Sm₂Cr₂Fe₁₅ (R3̄m) by DFT-r2SCAN -> d_NN(Cr–Cr) 1.95 Å, d_NN(Fe–Fe) 2.45 Å, closest Sm–Fe contact distance 3.02 Å
SrHI₂ (C2/m) by r²SCAN+rVV10 -> d_NN(H–H) 0.75 Å, closest H–I contact distance 3.09 Å, closest Sr–H contact distance 3.21 Å
La4IrIn (F-43m) by DFT-r2SCAN -> closest La–Ir contact distance 2.94 Å, d_NN(In–In) 3.24 Å, closest La–In contact distance 3.46 Å
Y₅Al₂Bi₂ (Cmce) by r²SCAN+rVV10 -> d_NN(Al–Al) 2.75 Å, closest Y–Al contact distance 3.11 Å, closest Y–Bi contact distance 3.21 Å
As₂O₂Cl₆ (P2₁/c) by r²SCAN+rVV10 -> closest As–O contact distance 1.73 Å, closest As–Cl contact distance 2.13 Å
yttrium digermanate (Y₂Ge₂O₇) (P1̄) by DFT-r2SCAN -> closest Ge–O contact distance 1.72 Å, closest Y–O contact distance 2.22 Å
C₁₈H₁₆FN (P1̄) by r²SCAN+rVV10 -> closest H–N contact distance 1.01 Å, closest C–H contact distance 1.08 Å, d_NN(C–C) 1.33 Å, closest C–F contact distance 1.36 Å, closest C–N contact distance 1.39 Å
YZn₂Al₃ (C2/m) by DFT-r2SCAN -> d_NN(Zn–Zn) 2.48 Å, closest Zn–Al contact distance 2.56 Å, d_NN(Al–Al) 2.70 Å, closest Y–Al contact distance 3.02 Å
Zr₃TiC₂Se₂ (P3m1) by DFT-r2SCAN -> closest Ti–C contact distance 2.24 Å, closest Zr–C contact distance 2.33 Å, closest Ti–Se contact distance 2.66 Å, closest Zr–Se contact distance 2.78 Å
BaB12H12 (P31c) by DFT-r2SCAN -> closest B–H contact distance 1.20 Å, closest Ba–H contact distance 2.72 Å
Y₄CuTe (Pnma) by DFT-r2SCAN -> closest Y–Cu contact distance 2.86 Å, closest Y–Te contact distance 3.19 Å
CsCaHfF7 (Cmcm) by DFT-r2SCAN -> closest Hf–F contact distance 2.02 Å, closest Ca–F contact distance 2.26 Å, closest Cs–F contact distance 3.05 Å
Na₄Ac₃SbS₈ (R3̄m) by r²SCAN+rVV10 -> closest Sb–S contact distance 2.82 Å, closest Ac–S contact distance 2.95 Å, closest Na–S contact distance 2.95 Å
Sc₆Ru₅Si (Cmmm) by DFT-r2SCAN -> closest Sc–Ru contact distance 2.73 Å, closest Sc–Si contact distance 2.81 Å
Sc₄RuCu₂Zn (R3̄m) by DFT-r2SCAN -> closest Sc–Ru contact distance 2.73 Å, closest Sc–Cu contact distance 2.76 Å, closest Sc–Zn contact distance 2.85 Å
Y₄Ni₃Pd (Pmm2) by DFT-r2SCAN -> d_NN(Ni–Ni) 2.56 Å, closest Ni–Pd contact distance 2.68 Å, closest Y–Ni contact distance 2.79 Å, closest Y–Pd contact distance 2.92 Å
germanium antimonide (GeSb) (C2/m) by r²SCAN+rVV10 -> d_NN(Ge–Ge) 2.44 Å, closest Ge–Sb contact distance 2.65 Å
RbUPuO₆ (C2/m) by r²SCAN+U -> closest U–O contact distance 2.02 Å, closest Pu–O contact distance 2.09 Å, closest Rb–O contact distance 3.10 Å
La₃Pd₂Zn₂Ge₄ (Immm) by DFT-r2SCAN -> closest Pd–Ge contact distance 2.49 Å, closest Zn–Ge contact distance 2.57 Å, closest La–Pd contact distance 3.24 Å, closest La–Ge contact distance 3.25 Å
CeYBiO₂ (I4mm) by DFT-r2SCAN -> closest Y–O contact distance 2.26 Å, closest Ce–O contact distance 2.31 Å, closest Y–Bi contact distance 3.54 Å
Mn₂Co₃Si (Cmmm) by DFT-r2SCAN -> closest Co–Si contact distance 2.38 Å, closest Mn–Co contact distance 2.42 Å
Ba₂La₂Sb₂O (I4/mmm) by r²SCAN+rVV10 -> closest La–O contact distance 2.46 Å, closest Ba–O contact distance 3.27 Å, closest La–Sb contact distance 3.44 Å
MgTaB₄ (P6/mmm) by DFT-r2SCAN -> d_NN(B–B) 1.75 Å, closest Ta–B contact distance 2.45 Å, closest Mg–B contact distance 2.52 Å
BaMgZnS3 (Cmcm) by DFT-r2SCAN -> closest Zn–S contact distance 2.29 Å, closest Mg–S contact distance 2.63 Å, closest Ba–S contact distance 3.19 Å